First-principles data

In-Sn compound InSn in C2/m, (100) slab, 10.8 Å film by GGA-PBEsol => mean nearest-neighbour distance 3.226 angstrom, z_max − z_min of the slab's atomic positions 8.207 angstrom, minimum atomic pair distance r_min 3.214 angstrom
YCuAs2 in P4/nmm, (100) surface, 3.9 Å film by r2SCAN meta-GGA => surface energy σ 1.0 J m⁻²